Calculated properties

atomic B on the Al(111) surface, 2.0 B atoms/nm², most stable site | BEEF-vdW on rescaled rev-vdW-DF2 geometries (remark: the same calculation in rev-vdW-DF2 missed its lab check on pure metals; a whole plane shifted sideways, so it may depend on the slab's size) | energy of adsorption per boron atom from BH3 gas with 3/2 H2 gas given off (negative for an exothermic process) 0.52 eV
gaseous SF4, name: sulfur tetrafluoride | PBE0-D3(BJ)//ωB97X-D3(BJ) (remark: this method's mean absolute error is over its lab check's limit) | adiabatic electron affinity (AEA) 1.67 eV
Nb [#229], in tension along [110], other stresses relaxed | RPBE (remark: the same calculation in r2SCAN missed its lab check; in r2SCAN an instability sets in before the peak) | tensile σ_ideal (first true-stress peak) 26.2 GPa
InGaZnO4 (amorphous), In atom (bonded to 5 O; 3.47 Å from the defect) at an O vacancy (charge 0; the missing O was bonded to 2 Ga and 1 Zn; nearest metals Ga at 1.1 Å, Zn at 2.1 Å, Ga at 2.8 Å, Ga at 3.0 Å and Ga at 3.2 Å) | r²SCAN (remark: such values missed their lab check, which had only other elements; a learned potential made the glass) | ¹¹⁵In NMR quadrupolar coupling parameter C_Q -143 MHz | quadrupole asymmetry parameter η 0.50